DFT results

Within DFT-HSE06, a Si dangling bond (backed by two Si and one Ge, a centre of the Pb family) near the interface of SiO₂/Si₀.₅Ge₀.₅(001) strained to Si (0.9 Å into the Si0.5Ge0.5 from interface 1, total charge 0, reaction: Si• + HF → Si-F + H) (remark: one path at one site in one model; an end point may not be fully relaxed; not checked against measurements) is found to have a reaction energy from separated reactants to separated products of 0.33 eV.
Within RPBE, a Si dangling bond (backed by three Si, a centre of the Pb family) near the interface of HfO₂/SiO₂/Si(110) (0.6 Å into the Si from interface 4, the lower (110) face of Si against SiO2, total charge 0, reaction: Si• + H2 → Si-H + H) (remark: one path at one site in one model; the same calculation in HSE06 missed its lab check) is found to have a reaction energy from separated reactants to separated products of 1.28 eV.
a •N=Si2 center near the Si₃N₄ interface with polar GaN surfaces (3.3 Å into the amorphous Si3N4 from interface 2, the N face, (000-1), of GaN against Si3N4, total charge 0, reaction: N• + H2 → N-H + H) was studied in r²SCAN+rVV10 (remark: one path at one site in one model; not checked against measurements), where its reaction energy from separated reactants to separated products equals 0.37 eV.
Within DFT-HSE06, Si dangling bond (Ge, O, Si back bonds) near the interface in HfO₂/SiO₂/Si₀.₇₅Ge₀.₂₅(001) strained to match Si (0.6 Å into the Si0.75Ge0.25 from interface 1, the upper (001) face of Si0.75Ge0.25 against SiO2, total charge 0, reaction: Si• + H2 → Si-H + H) (remark: one path at one site in one model; this method missed its lab check) is found to have a reaction energy from separated reactants to separated products of 1.02 eV.
a threefold-coordinated Ga atom with one dangling bond and three N neighbours, near the interface between SiO₂ and the polar faces of GaN (0.7 Å into the GaN from interface 1, the Ga face, (0001), of GaN against SiO2, total charge 0, reaction: Ga• + H2 → Ga-H + H) was studied in DFT-HSE06 (remark: one path at one site in one model; an end point may not be fully relaxed; not checked against measurements), where its reaction energy from separated reactants to separated products equals 1.24 eV.